When CaSrRb$_{2}$AsP in Pm (+3% uniaxial strain along [100]) is calculated with HSE06 hybrid DFT, the electron band mass is 0.24 m_0.

When CoSCl in C2/m is calculated with HSE06 hybrid DFT, the electron band mass is 0.75 m_0.

When 3R-molybdenum disulfide (+4.5% shear strain between [1-100] and [0001]) is calculated with non-SCC DFTB+LJ (tight binding) (remark: doubtful), the electron band mass is 0.84 m_0. When MoS2 (P63/mmc) is measured, the electron mass is 0.85 m_e (approximate, electron-doped surface layer, density of order 1e13 cm-2, ARPES).

We ran r2SCAN meta-GGA on GaHg$_{2}$NaS$_{4}$ in I$\bar{4}$2m (+0.75% biaxial strain in the (001) plane) and found that its electron band mass is 0.15 m_0.

We ran GGA-PBEsol on Cd$_{2}$MgTe$_{3}$ in C2 (+4.5% shear strain between [100] and [010]) and found that its electron band mass is 0.07 m_0.

When SrNa$_{2}$Se$_{2}$ in P$\bar{3}$m1 (-1% biaxial strain in the (11-20) plane) is calculated with GLLB-SC, the electron band mass is 0.28 m_0.

We ran r²SCAN+D3(BJ)-ATM on Si$_{2}$HCl$_{5}$ in P2$_{1}$/c (at 0.5 GPa) and found that its electron band mass is 2.20 m_0.

We ran GGA-PBEsol on wurtz-stannite GaCd$_{2}$AgS$_{4}$ (-2.4% uniaxial strain along [001]) and found that its electron band mass is 0.13 m_0.

We ran GLLB-SC on Ga$_{2}$In$_{4}$Se$_{5}$S in P3m1 (at 4 GPa) and found that its electron band mass is 0.12 m_0.

We ran r2SCAN meta-GGA on Hf$_{2}$SnPb$_{3}$O$_{9}$ in P4/mmm (at 1.5 GPa) (remark: doubtful) and found that its electron band mass is 0.30 m_0.

When beta-aluminum titanate in Cmcm is calculated with HISS, the electron band mass is 2.39 m_0.

We ran GGA-PBEsol on manganese hexafluorotitanate in Fm$\bar{3}$m (remark: doubtful) and found that its electron band mass is 2.52 m_0.